PBEsol on rescaled r2SCAN geometries run on Rh (space group Fm-3m), cleavage through a sheet of Mo on Rh sites in the (111) plane, 4.0 Mo per nm² or 1 per 4 primitive cells of the plane, neutral cell, cut between atomic planes 2.19 Å apart (remark: the same calculation in r2SCAN missed its lab check; may be of another magnetic state) finished: change in relaxed work of separation per Mo atom (bulk-to-surface segregation energy, negative if embrittling) = 0.41 eV, relative shift of the relaxed separation work from the pure-crystal value = 5.4 %